First-principles data

HSE06 + Boltzmann transport with a constant relaxation time gives hexagonal La₃TiSb₅ (P6₃/mcm, hexagonal) (r2SCAN-relaxed structure) (remark: the same calculation in r2SCAN missed its lab check on Hall coefficients for a constant mean free path; without dispersion, so weakly bound layers or chains may lie too far apart; the mean Hall coefficient's sign depends on the scattering that is assumed; so anisotropic that a polycrystal's value can lie far from the mean) an ordinary Hall coefficient for B ∥ a and ωcτ ≪ 1 at 295 K (RH < 0 for electrons) of 9.26 ×10⁻¹⁰ m³/C, an ordinary part of the weak-field Hall coefficient at 295 K for H//c (RH < 0 if electron-like) of 1.45 ×10⁻¹⁰ m³/C and an ordinary Hall coefficient R0 in the weak-field limit at 295 K, averaged over directions (negative for electron-like carriers) of 6.66 ×10⁻¹⁰ m³/C.